We ran ωB97M-V//r²SCAN+rVV10 on the reaction Hf(acac)* + F* + Sn(acac)2(g) → Hf(acac)2* + SnF(acac)(g) at a top Hf atom (originally bonded to 6 F) on amorphous HfOF2 (1.39 nm² cell) (remark: not checked against measurements; a state may be metastable; one site of one small amorphous model) and found that its energy of reaction for ligand uptake is -0.65 eV.
We ran r²SCAN+rVV10 on one NH3 molecule in borosilicate glass with an atomic ratio B:Si = 4:15 (modeled as Si₃₀B₈O₇₂) (at one cell's bottleneck, in a ring of 7 Si and 7 O atoms, centred 1.85 Å from the nearest atom of the undisturbed glass, closest contact H to O 2.01 Å) (remark: the glass is a bond-switching model; a lower path may be missing) and found that its hop distance over the barrier is 4.4 Å, its Δr_max of the glass atoms (initial to final state of the jump) is 1.1 Å, its single-jump E_a from the less stable side (coarser settings) is 0.71 eV and its E_TS − E(deeper site) for that single hop at coarser settings is 1.26 eV.
When an interstitial Mo atom in alpha-alumina (spin magnetic moments of 1 and 0 μB in charge states +1 and 0, respectively) is calculated with HISS (remark: such values missed their lab check), the photon energy of vertical emission on electron capture at charge +1, if radiative is 1.46 eV, the E_abs for electron photoemission to the conduction band from q = 0 (vertical) is 3.77 eV, the E_em for hole capture at q = 0 (vertical, if radiative) is 5.67 eV and the E_opt (vertical), hole photoionization to the valence band from charge +1 is 7.99 eV.
We ran harmonic transition-state theory on RPBE//rev-vdW-DF2 on the decomposition of SiHCl₃* to SiHCl₂* + Cl* over Co/Si-terminated CoSi(100) in the presence of coadsorbed CH₂CHCH₂ (3.4 nm⁻²) (lateral cell area: 1.17 nm²) (remark: the barrier may be too high, as the path starts above the reactants' lowest state; the layer rearranges into a higher form than its reference, and a lower one may exist; the barrier may be too low, as DFT didn't follow the whole path) and found that its log10 of the probability of reaction per impinging gas molecule at 300 °C, provided the layer does not block it is -21.2.